Computed values

DFT-r2SCAN run on Sm₂Pd₄Ga₃ (C2/m) (remark: 4f moments left out) finished: net magnetization = 0.00 μ_B/atom
DFT-HSE06 run on Ag16InAl7B8O32 (I-4) finished: average volume per atom = 11.1 Å³ per atom